Computed values

* α-MoO3 (010), clean surface, ligand transfer O* + WOF4 → O-WOF3* + F*, which hands F to a top Mo atom (originally bonded to 6 O), periodic surface cell, 1.29 nm² in area: r²SCAN+rVV10 (remark: the slab may be too thin) interatomic F-Mo distance in the activated complex (bond made by the reaction) 1.99 angstrom, interatomic W-O distance in the activated complex (bond made by the reaction) 1.96 angstrom, r(W-F) at the TS, bond broken 2.55 angstrom, lower-bound estimate of the imaginary harmonic frequency at the transition state 78 1/cm